First-principles data

- V2FeIr9 [P4/mmm]: r2SCAN (remark: not the ground state) elastic stiffness constant C13 227.8 GPa, elastic stiffness constant C33 532.5 GPa, elastic stiffness constant C44 251.6 GPa, largest local magnetic moment (spin contribution) 3.316 μB, Hill-averaged Poisson ratio 0.239, polycrystalline P-wave velocity 5.683 km s⁻¹